Calculated properties

ordered Mg0.5Zn0.5O in Pmn2_1, No. 31 was studied in PBE, where its E_form equals -2.02 eV/atom. sodium biselenate (NaHSeO4) in P2_1/c, No. 14 (lattice parameters set to NaHSO4 values) was studied in r²SCAN, where its mean nearest-neighbour distance equals 1.533 Å and its average distance from the Se site to its 4 nearest neighbors equals 1.656 Å. Ga7BN8 in Pm was studied in r²SCAN, where its volume equals 10.6 A^3/atom. Within GFN1-xTB (tight binding), hcp Ru in P63/mmc (-2.4% biaxial strain in the (11-20) plane) (remark: without LO-TO splitting) is found to have a highest-frequency Γ mode without LO–TO splitting of 256 1/cm.